Simulation summary

Crystal  Symmetry  Theory  Remark  Formation energy [eV per atom]
Nb5MoPt2  P-4m2  SevenNet-0 (machine-learned potential)  -  -0.4
Y4Co2Ni6SiGe7  I-42m  PET-OMat-S (machine-learned potential)  -  -0.7
Sc2Pd5PtSi  Cm  r²SCAN  -  -0.9
Zr2PdGe2  P4/mbm  r²SCAN  -  -0.8
Cs2ZnSbH  P2_1/m  AM05  -  -0.4
Sc4PN3  Pm-3m  r²SCAN  -  -1.7
SnNbVS6  P3m1  GAM  doubtful: it includes the strain energy of another functional's geometry  -0.3
Sn3Br2I4  P-3m1  BEEF-vdW  -  -0.8
Sb2STe2  P2/m  HSE06+D3(BJ)  -  -0.2
Ta3Nb4Mo  Im-3m  PET-OMat-S (machine-learned potential)  -  0.0
Ag4AlIn3Se8  C2  r²SCAN  -  -0.6
ordered Ga0.2Al0.8N  Immm  r²SCAN  -  -1.2
Ni3Fe5  Cmmm  PET-OMat-S (machine-learned potential)  -  0.0
Cu2AlGaSeTe3  Cm  MACE-MPA-0 (machine-learned potential)  -  -0.4
HfTe  P4/nmm  r²SCAN  doubtful: it includes the strain energy of another functional's geometry  -0.8
LaLuO3  P3m1  AM05  doubtful: it includes the strain energy of another functional's geometry  -3.5
Mg3Y3IrPt2  P-62m  SG4  doubtful: it includes the strain energy of another functional's geometry  -0.8
TiCoAl2  R-3m  PET-OMat-S (machine-learned potential)  -  -0.2
smirnite (Bi2TeO5)  -  optPBE-vdW  doubtful: it includes the strain energy of another functional's geometry  -1.4
In3GaAl2AsP5  Cm  LDA  doubtful: it includes the strain energy of another functional's geometry  -0.3
Ti2Pt3Cu3  R32  PET-OMat-S (machine-learned potential)  -  -0.6
YPtZnAl2  I4mm  HSE06  doubtful: it includes the strain energy of another functional's geometry  -0.9
Sc5SbSe4  Immm  PBEsol  -  -1.5
U2Ru2Sn  P4/mbm  r²SCAN  -  -0.3